Simulation summary

bilayer of WSiGeN4 (N-Si-N-W-N-Ge-N from the bottom) on WSiGeN4 (N-Ge-N-W-N-Si-N from the bottom) in AbBcBbA AbBcBbA stacking, sites labeled bottom to top, uppercase for anions and lowercase for cations / rev-vdW-DF2 (remark: not checked against measurements) / E − E(AbBcBbA BcCaCcB): 63.86 meV per unit cell / vertical separation between the closest atomic planes of neighboring layers: 3.522 angstrom
a bilayer of MoSiGeN4 (N-Si-N-Mo-N-Ge-N from the bottom) on WSi2N4 in AbBcBbA CaAbAaC stacking, sites lettered from the bottom, anions in capitals, strained to a common lattice / r2SCAN+rVV10 (remark: not checked against measurements) / E − E(AbBcBbA BcCaCcB): 0.06 meV per unit cell / vertical separation between the closest atomic planes of neighboring layers: 2.989 angstrom / potential step ΔV (upper minus lower vacuum): -725.4 mV / wavenumber of the rigid-layer shear mode: 16.7 cm⁻¹ / ω_LBM (rigid layers): 29.9 cm⁻¹ / sheet density of electrons donated by the lower layer to the upper layer: 2.99 ×10¹² cm⁻²